Computed values

crystal, symmetry, case, functional, remark, result
diamond (carbon), -, "silicon interstitial (Siᵢ), charge-neutral, N↑ − N↓ = 2", HSE06, "from a small supercell, whose images affect the defect strongly", on-site force constant of Si (softest direction) 42.3 eV/Å²; on-site force constant of Si (intermediate direction) 50.7 eV/Å²; on-site force constant of Si (stiffest direction) 58.0 eV/Å²
aluminum arsenide (AlAs), -, "silicon substituting for aluminum (Si_Al), in the q = +1 charge state", r²SCAN, -, on-site force constant of Si (in any direction) 12.2 eV/Å²
c-boron nitride, -, "silicon substituting for nitrogen (Si_N), +2 charge state with 3 unpaired e⁻", PBEsol, "its small supercell probably lowers the symmetry; from a small supercell, whose images affect the defect strongly", on-site force constant of Si (softest direction) 27.1 eV/Å²; on-site force constant of Si (intermediate direction) 27.3 eV/Å²; on-site force constant of Si (stiffest direction) 27.3 eV/Å²
monoclinic HfO2, P21/c, "Si on Hf's site, charge -2", HSE06, -, on-site force constant of Si (softest direction) 13.6 eV/Å²; on-site force constant of Si (intermediate direction) 17.6 eV/Å²; on-site force constant of Si (stiffest direction) 20.5 eV/Å²